## orthorhombic B₄NP₂As (No. 38), pressure: 4 GPa
r²SCAN results
average volume per atom: 11 Å^3/atom

## tetragonal Al₂GaYN₄ (No. 111), +0.5% [001] uniaxial strain
GGA-PBEsol results
avg. transverse strain ε_T: -0.197 %

## theta-Al₂O₃, biaxial ε_∥ = +3%, (001) plane
PET-OMAD-S+D3(BJ) (machine-learned potential) results
strain energy per atom: 19.28 meV per atom
direction-averaged in-plane stress σ_ip (positive for tension): 10.88 GPa

## monoclinic NiCoFe₂ (No. 10), -2.4% biaxial (100) strain at constant perpendicular cell length
GGA-PBE results
mean NN distance: 2.387 angstrom
shortest Co nearest-neighbour distance: 2.380 angstrom
longest Co–X distance (X = first-shell neighbor): 2.451 angstrom